DFT results

Compound, Space group, Method, Remark, ΔE_f [eV/atom]
Ag2NaCsTe2, P-3m1, DFT-LDA, doubtful: it includes the strain energy of another functional's geometry, -0.54
SnGeSeTe, R3m, PET-OMat-S (machine-learned potential), -, -0.26